Computed values

* triclinic Ni2RhTe4 in P-1, #2: r²SCAN avg. Bader vol. (Ni) 13.6 Å3, avg. Bader vol. (Rh) 18.0 Å3, avg. Bader vol. (Te) 26.6 Å3
* orthorhombic Ir2S3 (iridium sesquisulfide) in Pbcn, #60: r²SCAN avg. Bader vol. (Ir) 15.6 Å3, avg. Bader vol. (S) 15.9 Å3
* tetragonal Rb2AuHCl6 in I4/mmm, #139: r2SCAN+rVV10 avg. Bader vol. (Rb) 29.0 Å3, avg. Bader vol. (Au) 18.3 Å3, avg. Bader vol. (H) 2.4 Å3, avg. Bader vol. (Cl) 30.0 Å3
* tetragonal HfAg4Zn5 in P4/mmm, #123: r²SCAN avg. Bader vol. (Hf) 16.6 Å3, avg. Bader vol. (Ag) 17.9 Å3, avg. Bader vol. (Zn) 14.3 Å3